First-principles data

1. aniline adsorbed on bare anatase TiO2(001), coverage 0.78 × 10¹⁴ cm⁻², molecular state: r2SCAN+rVV10 (remark: the real surface's reconstruction is left out; the surface is metastable, as it has a lower form; a bond of the surface opens) net Bader charge of the adsorbate 0.14 e, vacuum level shift upon adsorption -0.29 eV